crystal & system & theory & remark & result \\
\hline
InGaZnO$_4$ (amorphous, low density, 4.75 g/cm³) & Zn atom (bonded to 4 O at 1.95 to 2.04 Å), defect-free, quenched sample 2 & r2SCAN with semicore states & such values missed their lab check; a learned potential made the glass & ⁶⁷Zn C_Q -18.9 MHz \\
amorphous In-Ga-Zn oxide (In:Ga:Zn = 1:3:6) & Zn atom (bonded to 5 O at 1.92 to 2.49 Å), defect-free, quenched sample 2 & r2SCAN with semicore states & such values missed their lab check; a learned potential made the glass & ⁶⁷Zn C_Q 20.9 MHz \\
amorphous In-Ga-Zn oxide (In:Ga:Zn = 1:1:4) & Zn atom (bonded to 4 O; 3.27 Å from the defect) at an O vacancy holding one H (charge +1; as H on metal; the missing O was bonded to 1 Ga and 2 Zn; nearest metals Zn at 1.9 Å, Ga at 1.9 Å, Zn at 2.3 Å, Zn at 3.5 Å and In at 3.6 Å) & LAK on r2SCAN geometries & such values missed their lab check; a learned potential made the glass; the sign means little, as η is near 1 & ⁶⁷Zn C_Q 12.0 MHz \\
amorphous phase of In-Ga-Zn-O with 1:3:2 cation stoichiometry & Zn atom (bonded to 5 O at 2.00 to 2.12 Å), defect-free, quenched sample 4 & HSE06 on r2SCAN geometries & such values missed their lab check; a learned potential made the glass & ⁶⁷Zn C_Q -15.6 MHz \\
amorphous In-Zn-O with In:Zn = 1:3 & Zn atom (bonded to 4 O; 3.56 Å from the defect) at an O vacancy (charge +2; the missing O was bonded to 1 In and 3 Zn; nearest metals In at 2.1 Å, Zn at 2.3 Å, Zn at 2.7 Å, Zn at 3.1 Å and Zn at 3.2 Å) & LAK on r2SCAN geometries & such values missed their lab check; a learned potential made the glass & ⁶⁷Zn C_Q 11.2 MHz \\
amorphous In-Zn-O with In:Zn = 1:2 & Zn atom (neighbours O at 1.95, 2.00, 2.04 and 2.10 Å; nearest metal Zn at 2.79 Å; 2.59 Å from the defect) at interstitial H (charge +1; as a hydroxyl; nearest metals Zn at 2.4 Å, Zn at 2.6 Å, Zn at 2.6 Å, Zn at 2.6 Å and Zn at 2.7 Å) & r2SCAN meta-GGA & such values missed their lab check; a learned potential made the glass; the structure isn't a minimum in HSE06; the sign means little, as η is near 1 & ⁶⁷Zn C_Q 18.4 MHz; asymmetry parameter η of the electric field gradient tensor 0.94 \\
amorphous phase of In-Ga-Zn-O with 2:1:2 cation stoichiometry & Zn atom (bonded to 4 O; 2.97 Å from the defect) at interstitial H (charge -1; as a hydroxyl; nearest metals In at 2.6 Å, In at 2.6 Å, Zn at 2.7 Å, Zn at 2.8 Å and Zn at 3.0 Å) & LAK on r2SCAN geometries & such values missed their lab check; a learned potential made the glass; it may ionize in a larger cell; metals trap two of the electrons, and in HSE06 such forms are almost never as stable as charge +1; includes a lasting rearrangement of the glass & ⁶⁷Zn C_Q -21.8 MHz \\
amorphous phase of In-Ga-Zn-O with 3:1:2 cation stoichiometry & Zn atom (bonded to 5 O; 3.42 Å from the defect) at an O vacancy holding one H (charge -1; as H on metal; the missing O was bonded to 2 In and 1 Ga; nearest metals In at 2.0 Å, In at 2.3 Å, Ga at 2.4 Å, Ga at 3.0 Å and Zn at 3.5 Å) & r2SCAN meta-GGA & such values missed their lab check; a learned potential made the glass; metals trap two of the electrons, and in HSE06 such forms are almost never as stable as charge +1 & ⁶⁷Zn C_Q 27.8 MHz; asymmetry parameter η of the electric field gradient tensor 0.64 \\
amorphous In-Zn oxide (In:Zn = 1:1) & Zn atom (bonded to 4 O; 3.70 Å from the defect) at an O vacancy holding two H (charge +2; as one H on metal and a hydroxyl; the missing O was bonded to 2 In and 1 Zn; nearest metals Zn at 1.9 Å, In at 2.0 Å, In at 2.3 Å, In at 3.2 Å and In at 3.4 Å) & r2SCAN meta-GGA & such values missed their lab check; a learned potential made the glass & ⁶⁷Zn C_Q 30.9 MHz; asymmetry parameter η of the electric field gradient tensor 0.08 \\
amorphous phase of In-Ga-Zn-O with 1:1:2 cation stoichiometry & Zn atom (bonded to 4 O at 1.89 to 2.04 Å), defect-free, quenched sample 6 & r2SCAN meta-GGA & such values missed their lab check; a learned potential made the glass & ⁶⁷Zn C_Q 21.9 MHz; asymmetry parameter η of the electric field gradient tensor 0.81 \\
amorphous phase of In-Ga-Zn-O with 5:1:3 cation stoichiometry & Zn atom (bonded to 4 O at 1.91 to 2.10 Å), defect-free, quenched sample 3 & HSE06 on r2SCAN geometries & such values missed their lab check; a learned potential made the glass & ⁶⁷Zn C_Q 34.2 MHz \\
amorphous phase of In-Ga-Zn-O with 5:1:6 cation stoichiometry & Zn atom (bonded to 4 O; 3.13 Å from the defect) at interstitial H (charge -1; as H on metal; nearest metals Zn at 1.7 Å, In at 2.0 Å, In at 2.8 Å, In at 3.0 Å and Zn at 3.1 Å) & LAK on r2SCAN geometries & such values missed their lab check; a learned potential made the glass; usually not the lowest form at this charge & ⁶⁷Zn C_Q 18.3 MHz \\
amorphous Ga-Zn-O with Ga:Zn = 1:5 & Zn atom (bonded to 4 O at 1.94 to 2.07 Å), defect-free, quenched sample 1 & LAK on r2SCAN geometries & such values missed their lab check; a learned potential made the glass & ⁶⁷Zn C_Q -16.8 MHz \\
amorphous phase of In-Ga-Zn-O with 1:2:1 cation stoichiometry & Zn atom (bonded to 3 O; to 4 O without the defect; 2.89 Å from the defect) at interstitial H (charge -1; as a hydroxyl; nearest metals Ga at 2.4 Å, Zn at 2.5 Å, Zn at 2.5 Å, In at 2.6 Å and Ga at 2.8 Å) & LAK on r2SCAN geometries & such values missed their lab check; a learned potential made the glass; metals trap two of the electrons, and in HSE06 such forms are almost never as stable as charge +1 & ⁶⁷Zn C_Q 17.7 MHz \\
amorphous In-Ga-Zn oxide (In:Ga:Zn = 2:1:1) & Zn atom (bonded to 4 O at 1.92 to 2.04 Å), defect-free, quenched sample 4 & LAK on r2SCAN geometries & such values missed their lab check; a learned potential made the glass & ⁶⁷Zn C_Q -19.5 MHz \\